DFT results

With r²SCAN, we obtain for the complex of two titanium atoms replacing two cobalt atoms in Co [Fm-3m, #225] (pair distance 4.98 Å, ideal-lattice site distance 4.97 Å, 1 host atom(s) neighbouring both, 108-site cell, FM-aligned moments) a change in the relaxation volume on pairing of -0.2 Å³, a largest displacement of a host atom of 0.06 Å, a Bader charge of Ti of 1.32 e, a shortest Ti-Co distance of 2.49 Å and a displacement of Ti off the lattice site of 0.01 Å.
With r²SCAN, we obtain for an extra Ni atom in amorphous Si2N2O (charge 0, mean over cells) (remark: a learned potential made the glass) a Bader charge of Ni (at the start of migration) of 0.01 e, a net spin moment (at the start of migration) of 0.0 μB, a distance from Ni to its nearest atom (at the start of migration) of 1.92 Å and a strain energy of the glass (at the start of migration) of 1.31 eV.
Calculations on a Ga atom (neighbours O at 1.79, 1.83, 1.86 and 2.03 Å; nearest metal Ga at 3.07 Å; 2.4 Å from the defect) at interstitial H (charge +1; as a hydroxyl; nearest metals Ga at 2.4 Å, Ga at 2.4 Å, Ga at 2.6 Å, Ga at 2.7 Å and Ga at 3.4 Å) in amorphous-phase Ga2O3 with HSE06 on r²SCAN geometries (remark: such values missed their lab check; a learned potential made the glass) yield a quadrupole coupling C_Q of ⁷¹Ga of 33.3 MHz and a field-gradient asymmetry η of 0.13.
With rev-vdW-DF2, we obtain for the reaction 3/2 Al(C2H5)3(g) + IrCl(CO)3(g) → IrAl(s) + 1/2 Al(C2H5)Cl2(g) + 2 C2H4(g) + 2 C2H6(g) + 3 CO(g) (remark: this method missed its lab check, putting depositions too far uphill) an electronic reaction energy of -0.77 eV, a reaction free energy with each gas at 1 bar (200 °C) of -4.05 eV, a reaction free energy with each gas at 1 bar (300 °C) of -4.68 eV and a reaction free energy with each gas at 1 bar (400 °C) of -5.30 eV.
With r²SCAN, we obtain for hafnium substituted for molybdenum in a stack of amorphous Al2O3 sandwiched between Mo(110) electrodes with 6.2 extra oxygen atoms per square nanometer (interface 1, electrode-side interfacial plane, coordination 6 Mo + 3 O, 8.9×10^13 cm^-2) (remark: one site in one model) a length of the Hf atom's shortest bond, to O of 2.140 Å and a Bader charge of the Hf atom of 1.83 e.
With r²SCAN, we obtain for an O atom (bonded to 2 In and 1 Ga; 3.35 Å from the defect) at an O vacancy (charge +2; the missing O was bonded to 1 In and 2 Ga; nearest metals Ga at 1.9 Å, Ga at 2.3 Å, In at 2.5 Å, In at 3.0 Å and Ga at 3.2 Å) in amorphous InGaZnO_x (In/Ga/Zn molar ratio 2/3/1) (remark: such values missed their lab check; a learned potential made the glass) a quadrupole coupling C_Q of ¹⁷O of 4.05 MHz and a field-gradient asymmetry η of 0.05.
Calculations on COOH adsorbed on Mo(110) with a precoverage of 1.8 CH2CHCHCH2 nm⁻² (1.12 nm² of surface per periodic cell) with optB88-vdW//rev-vdW-DF2 (remark: the same calculation in rev-vdW-DF2 missed its lab check on clean surfaces; the layer has a lower arrangement that the search missed) yield a formation energy (against H2O(g), CH4(g) and H2(g)) of 0.39 eV and a change in adsorption energy from the clean surface (positive if weaker) of -0.12 eV.
With PBEsol ΔSCF on r²SCAN+rVV10 geometries, we obtain for an O atom (in OH; bonded to H, and to C of the surface) of reacted atomic O (turned into OH (with H from the slab, on C)) on diamond(111), with one H on each top C atom (coverage 1.14 per nm²) (remark: other products may be lower) a core-level O 1s binding energy (from the vacuum level of the adsorbate-free surface, calibrated to one measured line) of 536.51 eV.
With r²SCAN, we obtain for interstitial C near the interface of nitrided SiO2 on 4H-SiC(11-20) (2.3 Å into the 4H-SiC from interface 2, bonded to 1 C + 1 N + 1 Si at charge +2, bonded to 4 Si at charge -1) (remark: one site in one model; one charge is only metastable; the defect moves or rebonds away from this site; its depth differs with its charge; the same calculation in HSE06 missed its lab check) a transition level above valence band of 4H-SiC (+2/+1) of -0.57 eV.
Calculations on the aqueous reaction HF + H16GeSi9 (SMILES [SiH2]1[SiH]2[SiH2][SiH]3[SiH2][SiH]1[SiH2][GeH]([SiH2]2)[SiH2]3) → H17FGeSi9 (SMILES F[SiH2][SiH]1[SiH2][SiH]2[SiH2][GeH2][SiH2][SiH]([SiH2]1)[SiH2]2) (non-ionized species at 1 mol·L⁻¹ in pure water, solvent not modeled explicitly) with LC-ωPBE-D3(BJ)/SMD//B3LYP-D4 (remark: checked against only a few measurements; the continuum hydrates HF too weakly) yield a Gibbs energy of reaction at 25 °C of -34.9 kJ/mol.
With r²SCAN, we obtain for Cu on Hf's site in HfZrO4 [P-1] (an ordered alloy) (remark: this charge state isn't settled) a Bader charge of the Cu atom (defect charge +3) of 1.36 e.
With r²SCAN, we obtain for F at the Σ5(001) twist GB in fcc Ir (solute coverage of 1.35 nm⁻²) (remark: this method missed its lab check) a segregation energy from its most stable site in bulk Ir (negative if bound) (most stable site) of -1.64 eV.
With LAK on r²SCAN geometries, we obtain for a Ga atom (bonded to 4 O; 3.79 Å from the defect) at an O vacancy with one H 2.2 Å away (charge -1; as H on metal; the missing O was bonded to 2 Ga and 1 Zn; the metals nearest to the vacant site are Ga at 1.2 Å, Zn at 1.9 Å, Ga at 2.4 Å, Ga at 2.7 Å and Zn at 3.1 Å) in amorphous oxide of Ga and Zn in the atomic ratio 2:1 (remark: such values missed their lab check; a learned potential made the glass; metals trap two of the electrons) a quadrupole coupling C_Q of ⁷¹Ga of 19.4 MHz.
Calculations on the reaction Co(CH2CHCH2)(CO)3* → Co(CO)3* + CH2CHCH2* on Si-terminated CoSi2(111) precovered with 16.1 Si per nm² (1.49 nm² cell) with rev-vdW-DF2 (remark: this method missed its lab check on clean surfaces' barriers; it binds differently on the clean surface; the clean surface's value is doubtful) yield an energy of the transition state less that on the clean surface, both relative to the gas of -0.07 eV.
Calculations on an O atom (bonded to 3 Ga; 3.93 Å from the defect) at an O vacancy holding one H (charge -1; as H on metal; the missing O was bonded to 1 Ga and 2 Zn; nearest metals Zn at 1.2 Å, Zn at 1.8 Å, Ga at 1.9 Å, Zn at 3.3 Å and Ga at 3.8 Å) in amorphous InGaZnO4 of low density (5.53 g/cm³) with HSE06 on r²SCAN geometries (remark: such values missed their lab check; a learned potential made the glass; it may ionize in a larger cell; metals trap two of the electrons, and in HSE06 such forms are almost never as stable as charge +1) yield a quadrupole coupling C_Q of ¹⁷O of 4.25 MHz.
Calculations on a shorted capacitor of wurtzite Al0.67Sc0.33N (0001) between Ti-ended TiN(111) electrodes (8 cation planes thick, ordered alloy with zigzag chains of the rarer cation, rock-salt TiN strained to fit the film, single domain, with Al in place of the metal of the electrode's first plane at its top interface, polarized away from the top interface, at the interface that the polarization points away from) with r²SCAN+rVV10 (remark: not checked against measurements; the electrode is strained by up to 5.6%; an interface reacted) yield an areal density of contacts from the film's Sc to the electrode's Al of 10.9 per nm², a shortest length of contacts from the film's Sc to the electrode's Al of 2.83 Å and a mean length of contacts from the film's Sc to the electrode's Al of 2.89 Å.
With RPBE//rev-vdW-DF2, we obtain for Rh(CH2CHCH2)(CO)2* ⟶ Rh(CH2CHCH2)(CO)* + CO* on Al/Rh-terminated RhAl(110) with a C2H5 areal density of 4.0 per nm² (1.01 nm² of surface per periodic cell) (remark: the layer rearranges into a higher form than its reference, and a lower one may exist; the reactant is unbound in this method, so this means little) an activation barrier from the adsorbed reactant of 0.12 eV.
With rev-vdW-DF2, we obtain for the reaction Ru(EtCp)(dmpd)* → Ru(dmpd)* + (EtCp)* on Ru(10-15) precovered with 11.8 H per nm² (1.69 nm² cell, dmpd: 2,4-dimethylpentadienyl) (remark: this method missed its lab check on clean surfaces' barriers; the barrier may be far too high, as the path may not begin at the reactant's lowest pose; DFT didn't follow the whole path) an activation barrier from the adsorbed reactant of 1.74 eV and an energy of the transition state relative to the gas-phase reactant of -1.06 eV.
Calculations on P_N-P_N in GaN (charge +2, Cs symmetry, local vibrational mode: the 4th highest of 4, in a phonon gap) with r²SCAN (remark: its lab check passed, but had no case like this) yield a harmonic wavenumber of 435 cm-1.
With transition-state theory on r²SCAN+rVV10, we obtain for the reaction O-SiHCl2* + H2O → O-SiHCl(OH)* + HCl (co-reactant's ligand exchange; following O-H* + SiHCl3 → O-SiHCl2* + HCl; the grafted Si is bonded to one O of the surface) on α-Al2O3(0001) hydroxylated to 15.3 bridging OH/nm² (calculated in a cell of 1.37 square nanometers) (remark: this method missed its lab check on barriers) a log10 of the rate of crossing the barrier in s⁻¹ (from the gas at 1 Torr, per free site, 100 °C) of 2.9, a log10 of the rate of crossing the barrier in s⁻¹ (from the gas at 1 Torr, per free site, 200 °C) of 2.6, a log10 of the rate of crossing the barrier in s⁻¹ (from the gas at 1 Torr, per free site, 300 °C) of 2.5, a log10 of the rate of crossing the barrier in s⁻¹ (from the gas at 1 Torr, per free site, 400 °C) of 2.4, a log10 of the rate constant of crossing the barrier in s⁻¹ (from the adsorbed state, 100 °C) of 4.6 and a log10 of the rate constant of crossing the barrier in s⁻¹ (from the adsorbed state, 200 °C) of 6.1.
With HSE06 on r²SCAN geometries, we obtain for a Zn atom (bonded to 5 O; to 4 O without the defect; 3.37 Å from the defect) at an O vacancy holding two H (charge 0; as two H on metals; the missing O was bonded to 3 In and 1 Ga; nearest metals Ga at 1.8 Å, In at 2.3 Å, In at 2.4 Å, In at 2.5 Å and In at 3.6 Å) in amorphous InGaZnO_x (In/Ga/Zn molar ratio 10/1/1) (remark: such values missed their lab check; a learned potential made the glass; includes a lasting rearrangement of the glass) a quadrupole coupling C_Q of ⁶⁷Zn of 12.7 MHz.
Calculations on the aqueous conversion of [Co(C6H18N4)(H2O)2]²⁺ (octahedral, quartet, ligand bound by 4 amine N) to [Co(C6H18N4)(H2O)]²⁺ (trigonal bipyramidal, quartet, ligand bound by 4 amine N) (balanced by liquid water; ligand, in any protonation state: triethylenetetramine) with r²SCAN-D4/SMD//B3LYP-D4 with no outer waters (remark: not checked against measurements) yield a standard Gibbs energy change at 25 °C of -0.4 kJ/mol.
Calculations on La_Hf-Zr_Hf in m-HfO2 (charge +2, spin 3/2, about C1 symmetry, nucleus: O with 2 Hf at 2.05 to 2.11 Å, 1 O at 2.10 Å and 1 La at 2.34 Å, 6.03 Å from the atom with the most spin) with HSE06 yield an isotropic ¹⁷O hyperfine coupling a of -19.2 MHz, an axial ¹⁷O hyperfine coupling b (A∥ = a + 2b) of -26.9 MHz, a quadrupole coupling eQVzz/h of ¹⁷O of -8.16 MHz, a field-gradient asymmetry η of 0.31, a net spin on the atom (in its Voronoi cell) of 0.487 electrons and a net s spin on the atom (in its PAW sphere) of 0.010 electrons.
Calculations on Si at the coincidence interface of Rh(111) with TiN(001) (substituting on the most compressed Rh site, one solute atom per 1.00 nm², matched at 16:11 surface cells, rotated by 4.3°, TiN strained by 2.4% and -0.8%) with r²SCAN (remark: not checked against measurements; an idealized interface, with no sites tried inside the TiN) yield a segregation energy from a substitutional site in bulk Rh (negative if bound) of -0.10 eV.